{"formula": "Al2ScYN4(11-20) slab", "sg": "No. 160", "case": "7.8 Å thick film", "xc": "HSE", "ionization energy [eV]": 4.07}